YFe2Ga2C (P4/mmm, #123), +3% biaxial strain in the (001) plane, other dimensions held / SOGGA / lowest Γ-point phonon frequency excluding acoustic modes (imaginary reported as negative) 124.2 cm^-1